Calculated properties

SiO₂(101) (α-cristobalite, single SiOH: 4.9 nm⁻²), C atom (in C7H10HfN; bonded to 2 H, N and Hf) of the adsorbed product of the step O-Hf(C5H5)(NMe2)2* → O-Hf(C5H5)(NMeCH2)* + HNMe2 (earlier: HfCp(NMe2)3 binds at O-H and loses NMe2 as HNMe2), surface concentration Γ = 0.61 nm⁻² by r2SCAN ΔSCF on r2SCAN+rVV10 geometries (remark: not checked against measurements; the product may have lower forms) -> core-level C 1s binding-energy shift (relative to C bonded to 3 H and N in gaseous HfCp(NMe2)3) -1.97 eV, initial-state part of the C 1s shift (relative to C bonded to 3 H and N in gaseous HfCp(NMe2)3) -0.72 eV, final-state (screening) part of the C 1s shift (relative to C bonded to 3 H and N in gaseous HfCp(NMe2)3) -1.25 eV